ordered In0.5Ga0.375Al0.125Se [No. 111], neutral Al antisite on the In site (AlIn), 32-atom cell; DFT-PBEsol; density of states within about 0.4 eV of the Fermi energy: 0.126 states/eV per atom
molybdenum vanadium selenide (Mo3VSe8) [No. 44], neutral interstitial O atom (O_i), 24-atom cell; DFT (LDA); density of states within about 0.4 eV of the Fermi energy: 0.150 states/eV per atom
intermetallic Au12Ag3Ga [No. 123], neutral Au antisite on the Ag site (AuAg) (site 1 of 2), 32-atom cell; DFT-PBEsol; density of states within about 0.4 eV of the Fermi energy: 0.320 states/eV per atom
hafnium zirconium nitride (HfZr5N6) [No. 187], Pb at the Zr position (PbZr) (site 1 of 3), 1 in 20; DFT (r2SCAN); density of states within about 0.4 eV of the Fermi energy: 0.260 states/eV per atom
L12 Fe3Ga [No. 221], Zn at the Ga position (ZnGa), 1 in 8; r2SCAN+rVV10; density of states within about 0.4 eV of the Fermi energy: 0.471 states/eV per atom; electron spin polarization in an energy window around EF: -51.83 %; net spin magnetic moment per cell: 58.49 Bohr magnetons; largest local spin magnetic moment μ_spin: 2.607 Bohr magnetons
Ba2CaNi3Sn3Ge6 [No. 42]; rMS-RPBEl; density of states within about 0.4 eV of the Fermi energy: 0.399 states/eV per atom
hafnium titanium nitride (HfTi2N3) [No. 129], C at the N position (CN) (next to 6 Ti), 1 in 24; r2SCAN+rVV10; density of states within about 0.4 eV of the Fermi energy: 0.367 states/eV per atom
intermetallic TiNi4 [No. 87]; hybrid DFT (HSE06); density of states within about 0.4 eV of the Fermi energy: 0.704 states/eV per atom; polycrystalline shear modulus in the Voigt-Reuss-Hill approximation: 62.94 GPa; VRH Young's modulus: 171.2 GPa; stiffness matrix element C11: 277.1 GPa; stiffness matrix element C12: 152.3 GPa; stiffness matrix element C13: 182.6 GPa
scandium zirconium oxide (Sc4ZrO) [No. 2]; r2SCAN+SOC; density of states within about 0.4 eV of the Fermi energy: 1.059 states/eV per atom
HfZrCS [No. 164], Te at the S position (TeS), 1 in 8; SG4; density of states within about 0.4 eV of the Fermi energy: 0.220 states/eV per atom
intermetallic TiCo2Al5 [No. 139], neutral interstitial C atom (C_i), 32-atom cell; DFT (LDA); density of states within about 0.4 eV of the Fermi energy: 0.454 states/eV per atom
intermetallic AuAg2Sn [No. 123], neutral Au antisite on the Ag site (AuAg), 32-atom cell; hybrid DFT (HSE06); density of states within about 0.4 eV of the Fermi energy: 0.258 states/eV per atom
V2CGe [No. 160], neutral C vacancy (Vac_C), 28-atom cell; DFT-PBEsol; density of states within about 0.4 eV of the Fermi energy: 0.627 states/eV per atom
CrB-type nickel monoboride, Ga at the Ni position (GaNi), 1 in 12; DFT-PBEsol; density of states within about 0.4 eV of the Fermi energy: 0.385 states/eV per atom
TiCu2 [Cmcm], (010) surface, 9.0 Å film; DFT-PBEsol; density of states within about 0.4 eV of the Fermi energy: 0.693 states/eV per atom
Ca2Pt3PdAl4 [P-4m2], Ir substituting for Pt (4-fold site), 1 in 12; hybrid DFT (HSE06); density of states within about 0.4 eV of the Fermi energy: 0.397 states/eV per atom
gold indium tin antimonide (Au4In2SnSb) [No. 139], Pb at the Sn position (PbSn), 1 in 4; DFT (r2SCAN); density of states within about 0.4 eV of the Fermi energy: 0.385 states/eV per atom
CaTi2O4 [Cmcm], Bi substituting for Ca, 1 in 6; DFT (LDA); density of states within about 0.4 eV of the Fermi energy: 0.452 states/eV per atom
NbSn2S3Se3 [No. 156], Cl at the Se position (ClSe) (site 1 of 3), 1 in 12; optB88-vdW (remark: doubtful: the average over energy may be far from the value at the Fermi level itself, and can even change the other way); density of states within about 0.4 eV of the Fermi energy: 0.236 states/eV per atom
Hf2TiS2Se4 [No. 164], neutral Ti antisite on the Hf site (TiHf), 36-atom cell; optB88-vdW (remark: doubtful: the average over energy may be far from the value at the Fermi level itself, and can even change the other way); density of states within about 0.4 eV of the Fermi energy: 0.313 states/eV per atom
scandium iron germanide (ScFeGe) [No. 139], Zn at the Ge position (ZnGe), 1 in 10; DFT-PBEsol; density of states within about 0.4 eV of the Fermi energy: 0.680 states/eV per atom; electron spin polarization in an energy window around EF: -25.56 %; net spin magnetic moment per cell: 3.579 Bohr magnetons; largest local spin magnetic moment μ_spin: 0.573 Bohr magnetons
trinickel boride [No. 1], Cu at the Ni position (CuNi) (next to 3 B and 10 Ni), 1 in 24; HISS; density of states within about 0.4 eV of the Fermi energy: 0.390 states/eV per atom
intermetallic ScAgGa [No. 157], Pt at the Ag position (PtAg) (next to 3 Ga and 6 Sc), 1 in 9; DFT-PBEsol; density of states within about 0.4 eV of the Fermi energy: 0.445 states/eV per atom
gadolinium copper oxide (GdCu2O4) [No. 88], neutral interstitial H atom (H_i), 28-atom cell; hybrid DFT (HSE06); density of states within about 0.4 eV of the Fermi energy: 0.047 states/eV per atom; electron spin polarization in an energy window around EF: 99.92 %; net spin magnetic moment per cell: 33 Bohr magnetons; largest local spin magnetic moment μ_spin: 6.955 Bohr magnetons
Ni3GeS4 [No. 121], Sb at the Ni position (SbNi) (site 1 of 2), 1 in 12; DFT-PBEsol; density of states within about 0.4 eV of the Fermi energy: 0.698 states/eV per atom
In3Se2S2 [No. 160], N at the S position (NS) (site 1 of 2), 1 in 8; hybrid DFT (HSE06); density of states within about 0.4 eV of the Fermi energy: 0.129 states/eV per atom
strontium titanium vanadium oxide (SrTiVO5) [No. 15], La at the Sr position (La_Sr), 1 in 4; hybrid DFT (HSE06); density of states within about 0.4 eV of the Fermi energy: 0.097 states/eV per atom; electron spin polarization in an energy window around EF: 97.21 %; net spin magnetic moment per cell: 5 Bohr magnetons; largest local spin magnetic moment μ_spin: 0.953 Bohr magnetons
BaAu2In [R-3m], La substituting for Ba, 1 in 8; hybrid DFT (HSE06); density of states within about 0.4 eV of the Fermi energy: 0.506 states/eV per atom
intermetallic Ni4AuZn3 [No. 51], neutral Au antisite on the Zn site (AuZn) (site 2 of 3), 32-atom cell; vdW-DF-cx; density of states within about 0.4 eV of the Fermi energy: 0.659 states/eV per atom
intermetallic FeIr3 [No. 221]; DFT (LDA); density of states within about 0.4 eV of the Fermi energy: 1.162 states/eV per atom; electron spin polarization in an energy window around EF: 0.64 %
intermetallic TiZnIn2 [No. 123], Au at the Zn position (AuZn), 1 in 8; GAM; density of states within about 0.4 eV of the Fermi energy: 0.444 states/eV per atom
CsCl-type PdCu, Ta at the Cu position (TaCu), 1 in 16; DFT-PBEsol; density of states within about 0.4 eV of the Fermi energy: 0.479 states/eV per atom